| Formula | Symmetry | Functional | Result |
|---|---|---|---|
| LuScCCl2 | P3m1 | r²SCAN+rVV10 shifted to the HSE06 gap | ordinary-ray index of refraction at a wavelength of 589 nm 3.29; real part of the refractive index for E ∥ c at 589 nm 2.60 |
| MgZnNiF6 | P-31c | r²SCAN+U shifted to the HSE06 gap | ordinary-ray index of refraction at a wavelength of 589 nm 1.51; real part of the refractive index for E ∥ c at 589 nm 1.49 |
| K2CrHf2Se6 | C2/m | r²SCAN+rVV10 shifted to the HSE06 gap | RI at 589 nm (along a) 0.77; index of refraction at 589 nm for light polarized perpendicular to the ab-plane 2.41; n_b(589 nm) 2.66 |
| YbBiGeO5 | Pbca | r²SCAN shifted to the HSE06 gap | RI at 589 nm (along a) 1.92; n_b(589 nm) 1.91; real part of the refractive index for E ∥ c at 589 nm 1.91 |
| C9H14AgN3O5 | P-1 | r²SCAN+rVV10 shifted to the HSE06 gap | refractive index at 589 nm in a direction 22° from the a axis 1.60; n (λ = 589 nm, E at 31° to b) 1.94; refractive index at 589 nm at 59° to the c axis 2.00 |
| CaAg2ZrF8 | Pmmm | r²SCAN shifted to the HSE06 gap | RI at 589 nm (along a) 1.61; n_b(589 nm) 1.62; real part of the refractive index for E ∥ c at 589 nm 1.62 |
| C6H14CuN2O6 | P2_1 | r²SCAN+rVV10 shifted to the HSE06 gap | refractive index at 589 nm at 42° to the c axis 1.56; n_b(589 nm) 1.64; refractive index at 589 nm in a direction 30° from the a axis 1.70 |
| TlZnInBr4 | P2_1/m | r²SCAN+rVV10 shifted to the HSE06 gap | n_b(589 nm) 2.17; refractive index at 589 nm nearly parallel to a* 2.22; refractive index at 589 nm at 5° to the c axis 2.30 |
| GdSeBr | Pmmn | r²SCAN+rVV10 shifted to the HSE06 gap | RI at 589 nm (along a) 2.36; n_b(589 nm) 2.50; real part of the refractive index for E ∥ c at 589 nm 2.24 |
| K2TlPaF8 | I-4m2 | r²SCAN shifted to the HSE06 gap | ordinary-ray index of refraction at a wavelength of 589 nm 1.61; real part of the refractive index for E ∥ c at 589 nm 1.63 |
| TlBa3RhO6 | R-3c | r²SCAN shifted to the HSE06 gap | ordinary-ray index of refraction at a wavelength of 589 nm 2.26; real part of the refractive index for E ∥ c at 589 nm 2.87 |
| Tl2Pb2Se3 | C2/m | r²SCAN shifted to the HSE06 gap with spin–orbit coupling | refractive index at 589 nm in a direction 23° from the a axis 4.62; n_b(589 nm) 4.63; refractive index at 589 nm at 19° to the c axis 4.91 |
| Rb2Nb6VCl18 | R-3 | r²SCAN+U shifted to the HSE06 gap | ordinary-ray index of refraction at a wavelength of 589 nm 1.91; real part of the refractive index for E ∥ c at 589 nm 2.01 |
| C8H8Cl2O6 | P2_1/c | r²SCAN+rVV10 shifted to the HSE06 gap | index of refraction at 589 nm almost perpendicular to the ab-plane 1.55; n_b(589 nm) 1.92; refractive index at 589 nm in a direction 6° from the a axis 1.96 |
| Ag4I3Br | I-42m | r²SCAN+rVV10 shifted to the HSE06 gap | ordinary-ray index of refraction at a wavelength of 589 nm 2.23; real part of the refractive index for E ∥ c at 589 nm 2.24 |
| NaLiCeCl6 | P-31c | r²SCAN+rVV10 shifted to the HSE06 gap | ordinary-ray index of refraction at a wavelength of 589 nm 1.91; real part of the refractive index for E ∥ c at 589 nm 1.87 |
| C19H14NP | P-1 | r²SCAN+rVV10 shifted to the HSE06 gap | refractive index at 589 nm at 8° to the c axis 1.81; refractive index at 589 nm nearly parallel to a* 1.92; n (λ = 589 nm, E at 23° to b) 2.03 |
| NaLiWF6 | C2/c | r²SCAN+U shifted to the HSE06 gap | refractive index at 589 nm at 24° to the c axis 1.51; refractive index at 589 nm in a direction 25° from the a axis 1.54; RI (λ = 589 nm, close to the ac-plane normal) 1.54 |
| NaAtO3 | Pnma | r²SCAN shifted to the HSE06 gap with spin–orbit coupling | RI at 589 nm (along a) 2.03; n_b(589 nm) 2.29; real part of the refractive index for E ∥ c at 589 nm 2.22 |
| BaPuTiO6 | P-31c | r²SCAN shifted to the HSE06 gap | ordinary-ray index of refraction at a wavelength of 589 nm 2.28; real part of the refractive index for E ∥ c at 589 nm 1.96 |
| Na2CaTiO4 | I-42m | r²SCAN shifted to the HSE06 gap | ordinary-ray index of refraction at a wavelength of 589 nm 1.76; real part of the refractive index for E ∥ c at 589 nm 1.71 |
| MoBr6 | R-3 | r²SCAN+rVV10 shifted to the HSE06 gap | ordinary-ray index of refraction at a wavelength of 589 nm 1.96; real part of the refractive index for E ∥ c at 589 nm 1.60 |
| SmZn3P3 | P6_3/mmc | r²SCAN shifted to the HSE06 gap | ordinary-ray index of refraction at a wavelength of 589 nm 4.14; real part of the refractive index for E ∥ c at 589 nm 4.83 |
| SrAg2O4 | I4_1/a | r²SCAN shifted to the HSE06 gap | ordinary-ray index of refraction at a wavelength of 589 nm 2.58; real part of the refractive index for E ∥ c at 589 nm 3.06 |
| GeAsP | P2_1 | r²SCAN+rVV10 shifted to the HSE06 gap | refractive index at 589 nm in a direction 41° from the a axis 4.18; refractive index at 589 nm at 41° to the c axis 4.31; n_b(589 nm) 4.30 |
| C10H13NO3 | P-1 | r²SCAN+rVV10 shifted to the HSE06 gap | refractive index at 589 nm in a direction 3° from the a axis 1.57; n (λ = 589 nm, E at 9° to b) 2.09; index of refraction at 589 nm almost perpendicular to the ab-plane 2.12 |
| K2EuBe2F8 | R-3m | r²SCAN shifted to the HSE06 gap | ordinary-ray index of refraction at a wavelength of 589 nm 1.44; real part of the refractive index for E ∥ c at 589 nm 1.45 |
| BiNiV2O8 | P-3m1 | r²SCAN+U shifted to the HSE06 gap | ordinary-ray index of refraction at a wavelength of 589 nm 2.59; real part of the refractive index for E ∥ c at 589 nm 2.71 |
| K2BaAm2O7 | I4/mmm | r²SCAN shifted to the HSE06 gap | ordinary-ray index of refraction at a wavelength of 589 nm 2.18; real part of the refractive index for E ∥ c at 589 nm 2.23 |
| K2TeCl4 | I4/mmm | r²SCAN+rVV10 shifted to the HSE06 gap | ordinary-ray index of refraction at a wavelength of 589 nm 2.08; real part of the refractive index for E ∥ c at 589 nm 1.65 |
| AcP5 | P21/m | r²SCAN shifted to the HSE06 gap | refractive index at 589 nm nearly parallel to a* 3.45; refractive index at 589 nm at 4° to the c axis 3.68; n_b(589 nm) 3.64 |
| CaFe4(PO4)4 | P1 | r²SCAN+U shifted to the HSE06 gap | refractive index at 589 nm in a direction 40° from the a axis 1.65; n (λ = 589 nm, E at 39° to b) 1.68; refractive index at 589 nm at 44° to the c axis 1.69 |